First-principles data

cubic barium metatitanate, -1.6% biaxial strain parallel to (001)
functional: rigid-ion Morse (force field)
energy relative to the unstrained cell: 4.496 meV/atom
mean in-plane stress, positive in tension: -3.599 GPa

TlCu2InCl6 (space group R-3, no. 148), -0.75% [11-20] uniaxial strain
functional: PET-OMat-S (machine-learned potential)
energy relative to the unstrained cell: 0.044 meV/atom
uniaxial stress, positive in tension: -0.096 GPa

TaMnNi5Rh (space group Pmmm, no. 47), -1.6% [010] uniaxial strain
functional: PET-OMat-S (machine-learned potential)
energy relative to the unstrained cell: 2.665 meV/atom
uniaxial stress, positive in tension: -4.480 GPa

Al3B4P5As2 (space group Imm2, no. 44), -1.5% biaxial strain parallel to (010)
functional: DFT (PBEsol)
energy relative to the unstrained cell: 5.952 meV/atom
mean in-plane stress, positive in tension: -3.833 GPa

ZnNbF6 (space group Fm-3m), -0.5% biaxial strain in the (001) plane
functional: DFT (PBEsol)
energy relative to the unstrained cell: 0.780 meV/atom
mean in-plane stress, positive in tension: -1.124 GPa

InF3 (space group R-3c), -3% biaxial strain in the (0001) plane
functional: DFT (PBEsol)
remark: doubtful: the pseudopotential, basis or grid may have caused an error
energy relative to the unstrained cell: 2.621 meV/atom
mean in-plane stress, positive in tension: -0.581 GPa

W18O49 (purple tungsten oxide) (space group P2/m, no. 10), (001)-plane biaxial strain: +1.5%, cell clamped out of plane
functional: DFT (r2SCAN)
remark: doubtful
energy relative to the unstrained cell: 10.45 meV/atom

ZrSnPt2Se8 (space group P1), -2% biaxial strain in the (001) plane
functional: r2SCAN+rVV10
energy relative to the unstrained cell: 5.734 meV/atom
mean in-plane stress, positive in tension: -1.910 GPa